DFT results

[DFT-PBEsol] In3GaN4 (P3m1), -0.5% biaxial strain in the (0001) plane: V/N = 14.4 Å³ per atom
[DFT (r2SCAN)] V2WP3 (P-62c): calculated density = 7.646 g/cc, average nearest-neighbor distance ⟨d_NN⟩ = 2.402 Å, cell parameter a = 5.492 Å, unit cell dimension c = 6.296 Å, P-site bond length averaged over the 6 nearest neighbours = 2.414 Å